Simulation summary

WC predicts that anatase-type tin dioxide [I4₁/amd, #141] (remark: doubtful: it includes the strain energy of another functional's geometry) has an energy relative to the Fddd structure of -396.1 meV/atom.
PET-MAD-S 1.6 (machine-learned potential) predicts that TiSi2 [I4/mmm] has an energy relative to the Fddd structure of 192.2 meV/atom.